Computed values

GGA-PBEsol run on orthorhombic SnSi2O6 [C222], under uniaxial strain of +3% in the [010] direction, other dimensions fixed finished: calculated E_g^dir = 3.163 eV
HSE06@PBE run on SnWO5 [Pmc21], +2% uniaxial strain along [001] finished: calculated E_g^dir = 3.651 eV
PBE0@PBE run on orthorhombic KBiZr2O6 [Pmm2], +2.4% axial strain in the [010] direction finished: calculated E_g^dir = 5.427 eV
HSE06@PBE run on trigonal GaAlBN3 [P3m1] finished: calculated E_g^dir = 4.520 eV
GGA-PBEsol run on tetragonal Mg3ZnO4 [P4/mmm] finished: calculated E_g^dir = 3.524 eV
HSE06 run on tetragonal NaBiF2Br2 [P4mm], biaxial ε_∥ = +1%, (001) plane finished: calculated E_g^dir = 2.531 eV
HSE06@PBE run on rhombohedral BaSrO2 [R-3m], +1.5% shear, axes [0001] and [11-20] finished: calculated E_g^dir = 3.974 eV
GGA-PBEsol run on monoclinic LuScSi2Se7 [C2], at 8 GPa finished: calculated E_g^dir = 0.731 eV
HSE03 run on orthorhombic Zr3Si3N8 [Imm2] finished: calculated E_g^dir = 2.092 eV
HSE06@PBE run on monoclinic SnPtS4 [C2/m], biaxial ε_∥ = +1.5%, (001) plane finished: calculated E_g^dir = 1.905 eV
GLLB-SC run on PbSnSeTe [R3m], at 3 GPa finished: calculated E_g^dir = 0.216 eV
LDA (VWN) run on romarchite (SnO) (remark: doubtful: the gap is so narrow that the bands may be crossed or inverted) finished: calculated E_g^dir = 1.864 eV; vs experiment: smallest direct gap = 2.27 eV